Relaxed structures from a DFT study of Li on Ti's site in TiC (Fm-3m)

They can include metastable forms and reference structures, such as a clean host or a free molecule. Learned potentials proposed many of the starting structures, and made any amorphous part.

A periodic cell (C64LiTi63), relaxed in PBEsol:
128
Lattice="0 8.5862 8.5862 8.5862 0 8.5862 8.5862 8.5862 0" pbc="T T T"
Ti 2.126 0.002 2.128
C 2.138 2.142 2.14
Ti 4.289 2.148 2.146
C 4.291 4.295 2.146
Ti 6.438 4.296 2.146
C 6.444 6.447 2.14
Ti 8.584 6.46 2.128
C 8.584 8.588 2.214
Ti 4.291 0.001 4.293
Ti 2.144 2.148 4.291
C 4.291 2.149 4.293
Ti 6.438 2.148 4.294
C 2.145 4.295 4.293
Ti 4.291 4.295 4.293
C 6.437 4.295 4.293
Ti 8.584 4.295 4.293
C 4.291 6.441 4.293
Ti 6.438 6.441 4.291
C 8.584 6.439 4.298
Ti 10.73 6.441 4.291
C 6.435 8.588 4.298
Ti 8.584 8.588 4.293
C 10.733 8.588 4.298
C 8.584 10.736 4.298
Ti 4.293 2.148 6.439
C 6.444 2.142 6.445
Ti 2.144 4.296 6.439
C 4.291 4.295 6.439
Ti 6.438 4.293 6.439
C 8.584 4.3 6.437
Ti 10.73 4.293 6.439
C 2.138 6.447 6.445
Ti 4.289 6.441 6.439
C 6.436 6.44 6.438
Ti 8.584 6.436 6.434
C 10.732 6.44 6.438
Ti 12.879 6.441 6.439
C 4.296 8.588 6.437
Ti 6.432 8.588 6.434
C 8.584 8.588 6.447
Ti 10.736 8.588 6.434
C 12.872 8.588 6.437
C 6.436 10.736 6.438
Ti 8.584 10.739 6.434
C 10.732 10.736 6.438
C 8.584 12.876 6.437
Ti 6.456 0.001 6.458
Ti 8.584 2.13 6.458
Li 8.584 0.002 8.586
Ti 6.456 2.13 8.586
Ti 10.712 2.13 8.586
C 8.584 2.216 8.586
Ti 4.291 4.295 8.586
C 6.435 4.3 8.586
Ti 8.584 4.295 8.586
C 10.733 4.3 8.586
Ti 12.877 4.295 8.586
C 4.296 6.439 8.586
Ti 6.432 6.436 8.586
C 8.584 6.449 8.586
Ti 10.736 6.436 8.586
C 12.872 6.439 8.586
Ti 2.126 6.459 8.586
Ti 15.042 6.46 8.586
C 2.212 8.588 8.586
Ti 4.291 8.588 8.586
C 6.445 8.588 8.586
Ti 8.584 8.588 8.586
C 10.723 8.588 8.586
Ti 12.877 8.588 8.586
C 14.956 8.588 8.586
C 4.296 10.736 8.586
Ti 6.432 10.739 8.586
C 8.584 10.726 8.586
Ti 10.736 10.739 8.586
C 12.872 10.736 8.586
C 6.435 12.876 8.586
Ti 8.584 12.88 8.586
C 10.733 12.876 8.586
C 8.584 14.959 8.586
Ti 8.584 2.13 10.714
Ti 6.438 4.293 10.732
C 8.584 4.3 10.734
Ti 10.73 4.293 10.732
Ti 4.289 6.441 10.732
C 6.436 6.44 10.734
Ti 8.584 6.436 10.737
C 10.732 6.44 10.734
Ti 12.879 6.441 10.732
C 4.296 8.588 10.734
Ti 6.432 8.588 10.737
C 8.584 8.588 10.724
Ti 10.736 8.588 10.737
C 12.872 8.588 10.734
Ti 15.042 8.588 10.714
C 6.436 10.736 10.734
Ti 8.584 10.739 10.737
C 10.732 10.736 10.734
Ti 12.879 10.734 10.732
C 15.03 10.728 10.726
C 8.584 12.876 10.734
Ti 10.73 12.883 10.732
C 12.877 12.881 10.733
C 10.725 15.033 10.726
Ti 8.584 4.295 12.879
Ti 6.438 6.441 12.881
C 8.584 6.439 12.874
Ti 10.73 6.441 12.881
C 6.435 8.588 12.874
Ti 8.584 8.588 12.878
C 10.733 8.588 12.874
Ti 12.877 8.588 12.879
C 8.584 10.736 12.874
Ti 10.73 10.734 12.881
C 12.877 10.735 12.879
Ti 15.024 10.734 12.877
C 10.731 12.881 12.879
Ti 12.877 12.881 12.879
C 15.023 12.881 12.879
C 12.877 15.027 12.879
Ti 8.584 6.459 15.044
C 8.584 8.588 14.957
Ti 10.712 8.588 15.044
C 10.725 10.728 15.031
Ti 12.875 10.734 15.026
C 12.877 12.881 15.025
Ti 15.024 12.883 15.026
C 15.03 15.033 15.031
